Q: What does r2SCAN+rVV10 on rescaled rev-vdW-DF2 geometries give for Sb in place of one Pt atom 4.0 Å below the Si-terminated PtSi(011) surface (axes b < a < c) (remark: the same calculation in rev-vdW-DF2 missed its lab check on pure metals; metastable, as a structure with a displaced host atom lies lower)?
A: The substitution energy of Sb for Pt (Sb referenced to gas-phase SbH3 minus 3/2 H2, Pt to solid Pt) is 3.24 eV.

Q: What does rev-vdW-DF2 give for Al(acac)(CH3)2 on the Al/Rh-terminated RhAl(110) surface (acac: acetylacetonate)?
A: The ΔZPE_ads is -0.03 eV, the q_Bader(ads) is -1.19 e, the adsorption-induced work function shift Δφ for a surface area of 1.77 nm² per adsorbate is -0.42 eV and the ω_max of the adsorbate (harmonic) is 3033 1/cm.

Task: estimate the rev-vdW-DF2//r2SCAN+rVV10 result for the reaction O-[C3H9Si]* + Ru(EtCp)2 → O-Ru(EtCp)* + [C3H9Si]EtCp (Ru(EtCp)2 = bis(ethylcyclopentadienyl)ruthenium) at a full inhibitor layer of (dimethylamino)trimethylsilane (bound by SiMe3(NMe2) + H* → SiC3H9* + C2H7N; 2.7 per nm²) on amorphous Al2O3 surface with an OH density of 7.2 nm⁻² (supercell area of 1.11 nm²) (remark: not checked against measurements; a higher saddle may lie on the way; from a constrained structure, not a true saddle; one patch of a glass that a learned potential made; the slab has a lower form).
Answer: ΔE‡ relative to the separated reactants 3.58 eV and Ea from the adsorbed state 4.28 eV

Task: estimate the HISS result for a Si dangling bond (back-bonded to one Ge, one O and one Si) with added H near the interface between HfO2/SiO2 and Si0.5Ge0.5(001) strained to the Si lattice (0.6 Å into Si0.5Ge0.5 from interface 1 (top (001) face of Si0.5Ge0.5, in contact with SiO2)) (remark: one site in one model; a lower structure may be missing; the same calculation in HSE06 missed its lab check).
Answer: E_pass (vs. H2 molecules, EF at Si0.5Ge0.5 midgap, exothermic if negative) -1.34 eV

Task: estimate the LAK on r2SCAN geometries result for an O atom (bonded to 1 Ga and 2 Zn at 1.83 to 1.97 Å) in amorphous oxide with a metal composition of In:Ga:Zn = 1:3:6 (defect-free, melt-quenched sample 4) (remark: such values missed their lab check; a learned potential made the glass).
Answer: nuclear quadrupole coupling constant C_Q of ¹⁷O 5.85 MHz

Task: estimate the CCSD(T)//ωB97X-D3(BJ) result for the electron-induced heterolytic cleavage CFBr → CF⁺ + Br⁻ in the gas phase (remark: not checked against measurements).
Answer: thermochemical threshold at 0 K 8.46 eV

Q: What does rev-vdW-DF2 give for surface reaction Ir(CF3C(O)CC(CF3)O)(CO)2* = Ir(CO)2* + CF3C(O)CC(CF3)O* at Ir(211) (remark: this method missed its lab check)?
A: The forward activation barrier from the adsorbed reactant is 0.14 eV.

Q: What does ωB97M-V/SMD//B3LYP-D4 give for the aqueous oxidation of the Ge-Si bond of GeH-Si at a corner of a ten-atom cage cut from silicon and capped with H, as on a (111) face, with Si elsewhere (a cluster model of SiGe) by HO2⁻ (3 additional explicit water molecules, 1 M etchant, stepwise oxidation) (remark: this method missed its lab check)?
A: The Gibbs energy change ΔG for forming the prereaction complex from the separated reactants at 25 °C is 24.6 kJ mol⁻¹, the Gibbs free energy of the first transition state (Si-O bond formation) relative to the separated reactants at 25 °C is 43.0 kJ mol⁻¹, the intermediate Gibbs free energy w.r.t. reactants at infinite separation (unbroken bond, 25 °C) is 4.6 kJ mol⁻¹, the Gibbs energy of the second transition state relative to the separated reactants (Ge-O forms, Ge-Si breaks and O-O breaks, 25 °C) is 43.4 kJ/mol and the ΔG of the product complex vs. separated reactants (25 °C) is -385.2 kJ mol⁻¹.

Q: What does ωB97M-V//ωB97X-D3(BJ) give for gaseous SiMe2(NH2)2 (name: diaminodimethylsilane)?
A: The energy change on structural relaxation of the cation after vertical ionization is -0.70 eV.

Task: estimate the r2SCAN+rVV10//rev-vdW-DF2 result for the reaction Ru(MeCp)2(g) + 12 H2(g) → Ru(s) + 5/2 C2H4(g) + 7 CH4(g) (remark: this method missed its lab check, putting depositions too far uphill).
Answer: ΔE_rxn (electronic) -7.90 eV, reaction Gibbs energy at 200 °C with all gaseous species at partial pressures of 1 bar -5.00 eV, reaction Gibbs energy at 300 °C with all gaseous species at partial pressures of 1 bar -4.75 eV and reaction Gibbs energy at 400 °C with all gaseous species at partial pressures of 1 bar -4.46 eV

Task: estimate the r2SCAN+rVV10 result for the band of the N-H stretch of hydrogen-bonded NH bonded to two Si (2 modes per cell) on amorphous Si3N4 with 4.3 NH2/nm² and 4.3 NH/nm² (simulation cell of 1.2 nm²) (remark: one small patch, and a learned potential made the glass).
Answer: ⟨d⟩ of the stretching bonds 1.015 angstrom, longitudinal Cartesian force constant between the bonded atoms 39.7 eV/Å² and H-bond length d(H···N) 2.07 angstrom

Task: estimate the ωB97M-V//ωB97X-D3(BJ) result for the gas-phase dissociation RhCp(C2H4)(CO)⁺ → RhCp(C2H4) + CO⁺ (remark: not checked against measurements).
Answer: dissociation energy (T = 0 K) 9.11 eV

Task: estimate the rev-vdW-DF2 result for H atom transfer from adsorbed CH3CH2CH2C to the Si-terminated NbSi2(10-12) surface, leaving CH3CH2CHC* (remark: this method missed its lab check).
Answer: forward activation barrier from the adsorbed reactant 0.79 eV

Q: What does ωB97M-V/C-PCM//B3LYP-D4 give for the aqueous reaction HF + SiH(OH)2(SiH3) → SiHF(OH)2 + SiH4 (undissociated molecules at 1 mol/L in pure water, no explicit solvent) (remark: checked against only a few measurements)?
A: The change in Gibbs energy on reaction at 25 °C is -169.7 kJ mol⁻¹.

Task: estimate the r2SCAN+rVV10 result for trichloro(cyclopentadienyl)hafnium adsorbed on a full inhibitor layer of bis(dimethylamino)dimethylsilane (bound by SiMe2(NMe2)2 → SiC4H12N* + C2H6N*; 1.3 per nm²), less one molecule per cell, on bare W(110) (1.48 nm² cell) (remark: the inhibitors move aside, over an unknown barrier).
Answer: nearest-neighbour distance from the molecule's Cl to surface W 2.53 angstrom, nearest-neighbour distance from the molecule's Hf to surface W 2.86 angstrom, vertical position of the precursor's Hf atom relative to the topmost non-hydrogen atom of the unperturbed layer, positive above -1.1 angstrom and q_Bader of the adsorbed molecule -0.75 e

Q: What does optB88-vdW//rev-vdW-DF2 give for the reaction NH* → H* + N* on Rh(111) precovered with 13.9 F per nm² (1.01 nm² cell) (remark: the same calculation in rev-vdW-DF2 missed its lab check on clean surfaces' barriers)?
A: The forward activation barrier from the adsorbed reactant is 2.04 eV and the TS energy shift, covered minus clean surface, gas-referenced is 2.32 eV.

Task: estimate the r2SCAN+rVV10//rev-vdW-DF2 result for *CH3CH2OH → *CH3CHOH + *H on Mo(110) predosed with fluorine to 10.7 atoms nm⁻² (A = 1.12 nm²) (remark: the same calculation in rev-vdW-DF2 missed its lab check on clean surfaces' barriers; the layer rearranges into a higher form than its reference, and a lower one may exist; the layer has a lower arrangement that the search missed; the barrier may be too high, as the path starts above the reactants' lowest state).
Answer: transition-state energy relative to the separately adsorbed products 1.09 eV

Q: What does ωB97M-V//ωB97X-D3(BJ) give for gaseous Mo(NtBu)(NMe2) (name: (tert-butylimido)(dimethylamido)molybdenum)?
A: The Mo 5s character of the excess-electron orbital in the relaxed anion is 62 %, the Mo 4d character of the excess-electron orbital in the relaxed anion is 32 % and the r_rms of the extra electron's orbital in the relaxed anion is 2.2 angstrom.

Q: What does RPBE give for interstitial C at the coincidence interface of Al3Sc(111) with Si-terminated 3C-SiC(111) (one impurity atom per 1.16 nm², near-coincidence match of 4:13 surface cells, in-plane rotation 13.9°, misfit accommodated by straining SiC 4.1% and 4.1%) (remark: the same calculation in r2SCAN missed its lab check; an idealized interface, with no sites tried inside the SiC; the conductor would break within itself first; includes a transfer of charge that parted faces wouldn't have)?
A: The solute-induced change in the work of separation per solute atom in the Rice-Wang model, solute on the SiC side after fracture (negative = embrittling) is 0.58 eV.

Q: What does r2SCAN ΔSCF give for a Ga atom (neighbours O at 1.83, 1.86 and 1.86 Å; H at 1.61 Å; nearest metal Zn at 2.85 Å; 1.61 Å from the defect) at an O vacancy holding one H (charge -1; as H on metal; the missing O was bonded to 1 Ga and 2 Zn; nearest metals Ga at 1.8 Å, Zn at 2.0 Å, Zn at 2.7 Å, Ga at 3.0 Å and Ga at 3.3 Å) in amorphous InGaZnO4 generated with a cooling rate of 3 K/ps (remark: not checked against measurements; a learned potential made the glass; metals trap two of the electrons, and in HSE06 such forms are almost never as stable as charge +1; includes a lasting rearrangement of the glass; without the cell's charged background, about 0.2 eV higher per unit of positive charge)?
A: The Ga 2p core-level binding energy shift relative to the Ga average in the defect-free film is 0.16 eV.

Task: estimate the r2SCAN+rVV10//rev-vdW-DF2 result for the surface reaction C5H5* → cyclo[CCHCHCHCH]* + H* over Ni(111) (remark: not checked against measurements).
Answer: reaction energy with each species adsorbed separately 0.68 eV

Q: What does GGA-PBEsol give for ZrO2:Ce (Pca2₁, Ce on 6.25% of cation sites) ((001) thin film under -1% epitaxial strain, equal biaxial, one Zr30Ce2O64 SQS supercell, single-domain, Cartesian 1 along the longest lattice vector of the polar cell, 3 along +P with fluorite as the zero of polarization) (remark: not checked against measurements)?
A: The stiffness coefficient C44 is 81 GPa, the stiffness coefficient C55 is 84 GPa and the stiffness coefficient C66 is 123 GPa.

Task: estimate the ωB97M-V/SMD//B3LYP-D4 with 12 explicit outer waters result for the aqueous equilibrium [GaF4(H2O)2]⁻ + F⁻ ⇌ [GaF5(H2O)]²⁻ + H2O (remark: this method missed its lab check; the method's mean absolute error on like measurements is 1.8 log units).
Answer: log K for binding at 25 °C -2.1 and standard Gibbs free energy of reaction at 25 °C 11.9 kJ mol⁻¹

Task: estimate the ωB97X-D3(BJ) result for gaseous Mo(C4H6)(CO)2⁺ (doublet, cation of: (butadiene)dicarbonylmolybdenum) (remark: a ground state's spin is unsure).
Answer: ZPE 2.857 eV

Task: estimate the ωB97M-V//ωB97X-D3(BJ) result for the gas-phase dissociation Mg(thd)2⁺ → Mg(thd)⁺ + thd (thd: 2,2,6,6-tetramethyl-3,5-heptanedionato) (remark: not checked against measurements).
Answer: dissociation energy (T = 0 K) 3.65 eV

Q: What does PBEsol at r2SCAN's lattice give for the (N_{Si} + H_{i}) complex in diamond cubic Si (charge 0, C3v symmetry, local vibrational mode: the 2nd highest of 3, 2-fold degenerate)?
A: The ω_harm (64-site cell, 1 k-point) is 680 1/cm.

Q: What does r²SCAN give for the (C_{N} + H_{i}) complex in wurtzite AlN (charge 0, Cs symmetry, local vibrational mode: the only one, mainly a stretch of C-H)?
A: The wave number within the harmonic approximation is 3066 1/cm, the harmonic LVM frequency ω after D-for-H substitution at the defect is 2254 1/cm and the ω_harm (¹²C → ¹³C at the defect's C) is 3057 1/cm.

Task: estimate the HSE06-D3//r2SCAN+rVV10 result for Br2 adsorbed on OH-terminated amorphous HfO2 (6.7 OH nm⁻²) (undissociated, 0.84 molecules/nm²) (remark: not checked against measurements; one small patch, and a learned potential made the glass).
Answer: adsorption energy (negative if bound) -0.83 eV

Q: What does r2SCAN+rVV10 give for the reaction O-H* + HfCp(OMe)3 → O-Hf(OMe)3* + CpH (HfCp(OMe)3 = (cyclopentadienyl)trimethoxohafnium) on amorphous Ta2O5 with 4.7 OH per nm² (1.27 nm² cell) (remark: not checked against measurements; one patch of a glass that a learned potential made; the slab has a lower form)?
A: The ΔE_rxn (separated reactants → adsorbed products) is -1.65 eV, the reaction energy from the separated reactants to the separated products is -1.20 eV and the energy required to desorb the gaseous product is 0.45 eV.

Q: What does ωB97M-V//ωB97X-D3(BJ) give for the gas-phase dissociative ionization e⁻ + AlMe2(NEt2) → AlMe2⁺ + NEt2 + 2 e⁻ (remark: not checked against measurements)?
A: The thermochemical threshold at 0 K is 10.10 eV.

Q: What does HISS give for an O vacancy with added F near the interface of amorphous SiO2 on amorphous InGaZnO4 (model 2) (2.3 Å into the amorphous InGaZnO4 from interface 1) (remark: one site in one model; the defect moves or rebonds away from this site; an unsure charge correction; a lower structure may be missing; not checked against measurements)?
A: The energy gain on capture of a free F atom (positive if bound), Fermi level at the a-InGaZnO4 valence band maximum is 0.73 eV, the binding energy of F relative to a free F atom (positive if bound), Fermi level at midgap of amorphous InGaZnO4 is 2.50 eV and the binding energy Eb referenced to an isolated F atom, positive for a bound state, for the Fermi level at the conduction band minimum of amorphous InGaZnO4 is 4.28 eV.

Q: What does RPBE on rescaled rev-vdW-DF2 geometries give for substitutional Sn at the Ni site 2.1 Å below the Al/Ni-terminated NiAl(110) surface (remark: the same calculation in rev-vdW-DF2 missed its lab check on pure metals; metastable, as a structure with a displaced host atom lies over 1 eV lower)?
A: The substitution energy (Sn taken from solid α-Sn, Ni returned to ferromagnetic solid Ni) is 2.88 eV and the ΔE_seg (this site minus the equivalent site at 4.2 Å depth) is -0.68 eV.